Calculated properties

## NaTlZn2Br6 in C2/c
r2SCAN+rVV10 results
mean Bader charge (Na): 0.88 e
mean Bader charge (Tl): 0.70 e
mean Bader charge (Zn): 1.04 e
mean Bader charge (Br): -0.61 e

## Y3Rh2Ga9 in Immm
DFT (r2SCAN) results
mean Bader charge (Y): 1.62 e
mean Bader charge (Rh): -0.96 e
mean Bader charge (Ga): -0.33 e

## orthorhombic Pd5 Sb1 Zn2 in Fmm2, orthorhombic
DFT (r2SCAN) results
mean Bader charge (Pd): -0.31 e
mean Bader charge (Zn): 0.48 e
mean Bader charge (Sb): 0.59 e

## orthorhombic Au1 La1 Mg1 Zn2 in Imm2, orthorhombic
DFT (r2SCAN) results
mean Bader charge (La): 1.54 e
mean Bader charge (Mg): 1.48 e
mean Bader charge (Au): -1.71 e
mean Bader charge (Zn): -0.66 e

## orthorhombic Fe2 Te2 Y5 in Cmcm, orthorhombic
r2SCAN+rVV10 results
mean Bader charge (Y): 1.31 e
mean Bader charge (Fe): -1.67 e
mean Bader charge (Te): -1.60 e

## trigonal Ag1 Cd1 Cl6 Y1 in P-31c, trigonal
r2SCAN+rVV10 results
mean Bader charge (Ag): 0.67 e
mean Bader charge (Y): 2.18 e
mean Bader charge (Cd): 1.22 e
mean Bader charge (Cl): -0.68 e

## PrCo2In in Pmma
DFT (r2SCAN) results
mean Bader charge (Pr): 1.33 e
mean Bader charge (Co): -0.35 e
mean Bader charge (In): -0.63 e

## triclinic C14H18Fe in P-1, triclinic
r2SCAN+rVV10 results
mean Bader charge (Fe): 0.77 e
mean Bader charge (C): -0.07 e
mean Bader charge (H): 0.01 e

## hexagonal Cd2 Er1 in P6/mmm, hexagonal
DFT (r2SCAN) results
mean Bader charge (Er): 1.43 e
mean Bader charge (Cd): -0.71 e

## HfGa4Al in P21/m
DFT (r2SCAN) results
mean Bader charge (Hf): 1.16 e
mean Bader charge (Ga): -0.41 e
mean Bader charge (Al): 0.48 e

## monoclinic Cu1 F6 Pd1 Zn1 in C2/c, monoclinic
r2SCAN+U results
mean Bader charge (Cu): 1.44 e
mean Bader charge (Zn): 1.52 e
mean Bader charge (Pd): 1.37 e
mean Bader charge (F): -0.72 e

## Rh5Pd in Cmmm
DFT (r2SCAN) results
mean Bader charge (Rh): 0.02 e
mean Bader charge (Pd): -0.09 e